With AM05, we obtain for As1 Au3 Bi1 Na2 Rb1 (R3m) (remark: doubtful) an electron effective mass of 0.16 m_e. Calculations on Cu5 Pt1 (P2/m) with r2SCAN yield a density of states within about 0.2 eV of the Fermi level of 0.301 states/eV per atom, a shear modulus (Hill average) of 61.45 GPa, a Young's modulus (Hill average) of 165.5 GPa, a Poisson's ratio (Hill average) of 0.346, a longitudinal speed of sound in a polycrystal of 4.747 km/s and a transverse speed of sound in a polycrystal of 2.302 km/s. With PET-OMat-S (machine-learned potential), we obtain for Ir2 Lu1 Ti2 (I4/mmm) a volume of 19 Å³/atom. With MACE-MPA-0 (machine-learned potential), we obtain for C1 N5 Ti3 V3 (P3m1) a lowest optical phonon at the zone centre (negative if imaginary) of 93.15 cm⁻¹. Calculations on Be1 Cd1 S4 Zn2 (I4̄2m) with PET-OMat-S (machine-learned potential) yield a formation energy of -0.8 eV/atom. With HSE06, we obtain for Cs1 Gd1 O2 (P6₃/mmc) ((0001) biaxial strain, ε = +4.5%) a magnetic moment of 1.8 μB/atom. With r²SCAN+D3(BJ), we obtain for CClF3 (Cmc21) (at 4 GPa) a lowest optical phonon at the zone centre (negative if imaginary) of 55.69 cm⁻¹. With DD-r²SCANH, we obtain for Al1 Ca2 O6 Ta1 (Fm3̄m) (same cell size and shape as Sr₂AlTaO₆) an onset of strong absorption (10 per μm) of 6.790 eV, a reflectance at 589 nm of 9.990 %, a refractive index at 589 nm of 1.924, an extinction coefficient at 589 nm of 0.000, a refractive index at 193 nm of 2.524 and an extinction coefficient at 193 nm of 0.036.